First-principles data

cubic Zr-Tl compound ZrTl6 in Fm-3m | PBEsol | volume per atom: 27.2 A^3/atom
tetragonal Fe-Pd-Ir compound FePd6Ir in P4/mmm | PET-OMat-S (machine-learned potential) | formation energy from the elements: 0.03 eV/atom
rhombohedral Zr3CrSe6 (zirconium chromium selenide) in R-3 | revTPSS (remark: doubtful: it includes the strain energy of another functional's geometry) | formation energy from the elements: -1.24 eV/atom
C10F8N2 in P21/c | r²SCAN+D3(BJ) | formation energy from the elements: -0.67 eV/atom
tetragonal ordered AgAl0.5Ga0.5Se2 in I-4 | r2SCAN | formation energy from the elements: -0.64 eV/atom
CsO2Cl in Cmcm, -1.5% biaxial strain in the (100) plane | HSE06 | theoretical electronic band gap: 4.34 eV
monoclinic InTe2 (indium telluride) in C2/m | WC | density of states within about 0.2 eV of the Fermi energy: 0.469 states/eV per atom
trigonal Ca2F2O in P-3m1 | PBEsol | bulk modulus B: 91 GPa
tetragonal Y2Ni4AlSi3 (yttrium nickel aluminum silicide) in P-4m2, -0.8% biaxial strain parallel to (001) | vdW-DF-C09 (remark: doubtful) | density of states within about 0.2 eV of the Fermi energy: 0.550 states/eV per atom
monoclinic As7BiS12 in Pm, +1.6% equibiaxial strain in (010), other strain components zero | rVV10 | theoretical min. direct gap: 0.938 eV
orthorhombic Fe-Co-Pb compound Fe5Co6Pb in Immm, constrained to the Fe5Co6Ga lattice | HSE06 | theoretical electronic band gap: 0.00 eV
CoPd6Al in P4/mmm | PET-OMat-S (machine-learned potential) (remark: not the ground state) | formation energy from the elements: -0.28 eV/atom
hexagonal Ca-La-Zn compound CaLa2Zn6 in P6/mmm | LDA (remark: doubtful: it includes the strain energy of another functional's geometry) | formation energy from the elements: -0.28 eV/atom
tetragonal Co-Pt-Ni-Al compound CoPtNi3Al5 in I4/mmm | PBEsol+DMFT | theoretical electronic band gap: 0.00 eV
Lu2AlNbO7 in Cm, -0.8% biaxial strain in the (001) plane | r2SCAN (remark: doubtful) | electron effective mass m*: 2.72 mₑ
MgCu2SnTe4 in I-42m | r2SCAN | theoretical electronic band gap: 0.38 eV